DFT-HSE06 gives Zn$_{7}$S$_{4}$Se$_{3}$ (R3m, #160) (+1.6% isotropic strain within the (0001) plane) a computed band-gap energy of 2.6 eV.

HSE06@PBE predicts that B3 AlAs (uniaxial ε_[111] = -3%, ε$_{⊥}$ = 0) has a computed band-gap energy of 1.9 eV. Measurements on unstrained AlAs (cubic, F-43m) find a band gap of 2.16 eV (indirect).

PBE+D3 predicts that In$_{2}$SeS (P-6m2, #187) has a computed band-gap energy of 0.3 eV.

DFT-PBE predicts that HfSiO$_{4}$ (Cmmm, #65) ([010], [100] shear strain component = +1.5%) has a computed band-gap energy of 1.9 eV. Experiment gives unstrained HfSiO4 (amorphous) a band gap of 6.0 eV.